DFT results

A carbon–germanium defect pair (C_Al–Ge_Al) in α-alumina (R-3c, no. 167) was studied in DFT (r2SCAN) (remark: C_Al–Ge_Al(-2) has rearranged away from the named sites; the host may rearrange around C_Al–Ge_Al(-2)), where its metastable (-/2-) level relative to the valence band maximum equals 4.12 eV.

monoclinic Ti2TeSe3 (C2/m, no. 12) was studied in r2SCAN+rVV10, where its E_exfol equals 20.7 meV/Å^2, its layer exfoliation energy (ΔE_exf) equals 77 meV atom⁻¹, its monolayer DOS at E_F equals 0.30 per eV per atom, its single-layer band overlap equals 0.25 eV and its monolayer WF equals 5.23 eV.

monoclinic Ta2Sr3O8 (110) (C2/c, no. 15) (top layer SrO2, then O) was studied in DFT (r2SCAN), where its calculated surface bandgap E_g equals 3.85 eV.

A nitrogen atom occupying an oxygen lattice site (N_O) in monoclinic AgSnO5P (C2/c, no. 15) (8f (0.09, 0.22, 0.63)) was studied in r2SCAN with HSE06 band edges, where its (0/-) level relative to the valence band maximum equals 1.82 eV and its (0/-) level's depth below the conduction band minimum equals 1.37 eV.